| Formula | Space group | Theory | Mean distance from the I site to its first shell of neighbours [Å] |
|---|---|---|---|
| C6Br3I3 | C2/c | r²SCAN+D3(BJ) | 2.093 |